First-principles data

Compound; System; Functional; Remark; Result
the gas-phase silylation TaCl5 + SiH2Cl2 → Ta(SiHCl2)Cl4 + HCl; -; CCSD(T)//ωB97X-D3(BJ); "not checked against measurements; its basis overbinds saddles with such heavy atoms, so the barrier is probably too low"; activation enthalpy at 298 K relative to the separated reactants on the singlet surface 151.2 kJ mol⁻¹
the gas-phase oxidative addition Ru(CO)4 + NH3 → RuH(NH2)(CO)4; -; transition-state theory with Eckart tunneling on r²SCAN-D4//ωB97X-D3(BJ); "the same calculation in ωB97M-V missed its lab check on rates; may be far slower at low pressure"; "log10 k at 100 °C (high-pressure limit, k in cm³ molecule⁻¹ s⁻¹) -23.4; log10 k at 200 °C (high-pressure limit, k in cm³ molecule⁻¹ s⁻¹) -21.4; log10 k at 300 °C (high-pressure limit, k in cm³ molecule⁻¹ s⁻¹) -19.9; log10 k at 400 °C (high-pressure limit, k in cm³ molecule⁻¹ s⁻¹) -18.9"
gaseous PMe2(NHtBu); name: (tert-butylamino)dimethylphosphine; ωB97M-V without VV10//ωB97X-D3(BJ); not checked against measurements; orientationally averaged static electronic polarizability 16.8 Å³
gas-phase reaction PdCp(allyl) + H2 → Pd(allyl)H + CpH; -; CCSD(T)//PBE0-D3(BJ); "not checked against measurements; the saddle lies below the separated products; oxidative addition wasn't searched"; one-step barrier height in enthalpy at 298 K with respect to the free reactants 112.9 kJ mol⁻¹
Ir-on-Ir(111) thermal ALD (pulse order: Ir(Me-amd)(CO)2, O3, H2); doses: 10 Pa for 2 s then 100 Pa for 10 s then 100 Pa for 10 s, with 5 s purges, Me-amd: N,N'-dimethylacetamidinate; a mean-field microkinetic model on RPBE//rev-vdW-DF2 (worse than guessing on published processes); "this model missed its lab check; the model has no sink for the precursor's carbon, so any that stays limits growth; etching; that may be false, as this functional puts deposition too far uphill; etching may be this functional's error"; "net Ir GPC at 100 °C -0.95 atoms/nm²; net Ir GPC at 200 °C -5.8e+06 atoms/nm²; net Ir GPC at 300 °C -5.3e+06 atoms/nm²; net Ir GPC at 400 °C -4.9e+06 atoms/nm²"
clean (0001) surface of ruthenium; reaction Ta(NMe2)5 → Ta(NMe2)4* + NMe2* (Ta(NMe2)5 = pentakis(dimethylamido)tantalum), supercell area 1.01 nm², p_gas = 10 Pa; transition-state theory on r²SCAN+rVV10; "this method missed its lab check on sticking probabilities; crowded by its periodic images"; "log10 of the net turnover frequency in s⁻¹ at 150 °C, neglecting competing reactions 4.1; log10 of the net turnover frequency in s⁻¹ at 250 °C, neglecting competing reactions 4.1; log10 of the net turnover frequency in s⁻¹ at 350 °C, neglecting competing reactions 4.0; log10 of the net turnover frequency in s⁻¹ at 450 °C, neglecting competing reactions 3.9"
4H-silicon carbide; interstitial Au (Au_i); HSE06 hybrid DFT; "a lower state may be missing; spin-orbit coupling matters here, and is left out; less sure for a partly filled d or f shell; the host's gap may be too narrow; this method missed its lab check"; "transition level ε(1+/1−) measured from the VBM 2.28 eV; transition level ε(1+/1−) measured down from the CBM 0.86 eV"
hydroxyl-terminated α-Al2O3(0001) at a bridging OH coverage of 15.3 nm⁻²; "Al atom (in C2H6Al; bonded to 2 C, and to 2 O of the surface) of the adsorbed product of the step O-H* + AlMe3 → O-AlMe2* + CH4, adsorbed at a surface density of 0.73 × 10¹⁴ per cm²"; HSE06 ΔSCF on r²SCAN+rVV10 geometries; "not checked against measurements; the product may have lower forms"; E_B(Al 2p3/2) − E_B(Al 2p3/2, Al bonded to 3 C in gaseous AlMe3) -2.52 eV
Kr–Tc pair (neutral atoms, isolated); lowest electronic state obtained, classical binary collision, repulsive part of the potential only, energy in the centre-of-mass frame; scalar-relativistic CCSD(T); "not checked against measurements; less sure, as one determinant describes the pair poorly"; "momentum-transfer cross section at 100 eV 4.80 Å²; momentum-transfer cross section at 300 eV 3.03 Å²; momentum-transfer cross section at 1000 eV 1.63 Å²; momentum-transfer cross section at 3000 eV 0.850 Å²"
clean (001) surface of C54-TiSi2; inhibitor layer of butanethiol (bound by BuSH → C4H9S* + H*), supercell area of 1.57 nm²; r²SCAN+rVV10; "this method missed its lab check on layers' densities and losses; the slab has a lower form"; saturation packing density, limited by available sites or by a loss of over 1.4 eV in energy gain relative to the first molecule 5.1 molecules per nm²
amorphous indium gallium zinc oxide with an atomic ratio of In:Ga:Zn = 1:1:4; "Zn atom (bonded to 4 O; to 5 O without the defect; 2.54 Å from the defect) at interstitial H (charge -1; as H on metal; nearest metals Ga at 1.5 Å, In at 2.3 Å, Zn at 2.5 Å, Zn at 2.5 Å and Zn at 3.1 Å)"; r2SCAN meta-GGA; "not checked against measurements; a learned potential made the glass; usually not the lowest form at this charge; includes a lasting rearrangement of the glass; without the cell's charged background, about 0.2 eV higher per unit of positive charge; with the core hole its sign may differ"; "initial-state Zn 1s core-level binding energy shift relative to the Zn average in the defect-free film 0.53 eV; initial-state Zn 1s core-level binding energy shift relative to the same atom in the defect-free structure 0.62 eV"
electron-attachment-induced fragmentation of vapor-phase GeFCl2 into GeCl2⁻ and neutral F; -; B2GP-PLYP-D3(BJ)//ωB97X-D3(BJ); not checked against measurements; 0 K thermochemical limit for the reaction 1.73 eV
(101) surface of α-cristobalite SiO2 with 4.9 Q³ silanols/nm²; "band of the Si-O stretch of OH bonded to Ga and Si (mixed with the motion of the slab's own bonds; one mode per cell) at the reacting site after the step O-H* + GaMe3 → O-GaMe2* + CH4, simulation cell of 1.6 nm²"; r²SCAN+rVV10; "not checked against measurements; the product may have lower forms"; surface-normal component of the infrared intensity per cell 46 km/mol
mono-F-terminated Si(100)-(2×1) (one F bonded to each dimer atom); "etch step (*Ge)SiF3 + *Ge-F → *Ge + *Ge + SiF4(g) (SiF4 leaving, with a neighbour's F; once the site has reacted with 2 F2; Ge in place of three of the site's Si neighbours), cell area 1.18 nm²"; HSE06-D3(BJ)//r²SCAN+rVV10; r2SCAN+rVV10 missed its lab check on barriers; "activation barrier 0.62 eV; reverse activation energy from the adsorbed products 1.19 eV"
the reaction MoCl4* + Si* → MoCl3* + SiCl* on Mo(110) precovered with 10.7 Si per nm²; 1.12 nm² cell; rev-vdW-DF2; "the saddle has no imaginary mode on a rigid slab; the surface itself rearranges"; "transition-state Mo–Cl bond length for the bond being broken 2.70 Å; d(Cl–Si) at the transition state for the incipient bond 2.89 Å; net adsorbate charge at the transition state from Bader analysis -1.46 e; ZPE correction to the forward barrier 0.01 eV"
bare Pt(111); one impact of a neutral 6.8 eV Xe atom, incident at 45° from the normal, on a line that passes 1.31 Å from Pt at the top and 1.61 Å from Pt at the top, slab at 0 K, depths below the host's highest atom, negative above it; r²SCAN molecular dynamics; one trajectory, not a mean; slab KE at t = 392.3 fs 1.27 eV